First-principles data

| Formula | Space group | Case | Functional | Result |
|---|---|---|---|---|
| Pd6AuCu2Sn3 | Pmmm, #47 | neutral copper vacancy (V_{Cu}), 24 atoms per supercell, pure elements as reference | PET-OMat-S (machine-learned potential) | E_f 0.39 eV |
| Ru2Co3Ni2 | R3m | (11-20) surface, 5.1 Å film | r²SCAN | density of electronic states g(E) within roughly 0.2 eV on either side of the Fermi level 1.073 states/eV per atom; electron spin polarization in an energy window around EF -21.00 %; max. atomic spin moment ms 2.124 μ_B |
| Cs2NaScH6 | Fm-3m | (110) surface, 6.3 Å film | r²SCAN | ionization potential 4.86 eV |
| BeCu2I4 | I-42m | (101) surface, 15.8 Å film | r2SCAN+D4 | CBM depth below vacuum 2.37 eV |